Computed values

| crystal | symmetry | case | functional | remark | formation enthalpy [eV atom⁻¹] |
|---|---|---|---|---|---|
| BaLaNO | Pca21 | - | PBEsol | - | -1.95 |
| MgZrIrAl | F-43m | - | MACE-MPA-0 (machine-learned potential) | - | -0.60 |
| Na2TiF6 | P-31m | - | PBEsol | - | -3.20 |
| Fe4Ti3Si (iron titanium silicide) | Im-3m, No. 229 | - | MS2 | doubtful: it includes the strain energy of another functional's geometry | -0.56 |
| Ta2MoS2Se4 | P3m1, No. 156 | - | MS0 | doubtful: it includes the strain energy of another functional's geometry | -0.74 |
| Au-Ni compound Au3Ni4 | C2/m, No. 12 | FM state | PBEsol | - | 0.10 |
| U-Ni-Sn compound UNiSn5 | P4/mmm, No. 123 | - | HSE06 | doubtful: it includes the strain energy of another functional's geometry | -0.19 |
| LiCd2GaSe3S | P1, No. 1 | - | HSE06 | - | -0.88 |